Computed values

- hexagonal La2O3, Zr-O pair (Zr_La–O_i), charge 0, spin 1/2, about Cs symmetry, nucleus: La with 7 O at 2.37 to 2.71 Å, 2.55 Å from the atom with the most spin, mean of 2 alike: DD-PBE0 on HSE06 geometries (remark: this charge is never the stable one; the isotropic part lacks core polarization) ¹³⁹La isotropic hyperfine coupling constant -11.1 MHz, lanthanum-139 axial hyperfine parameter b (with A∥ = a + 2b) 1.16 MHz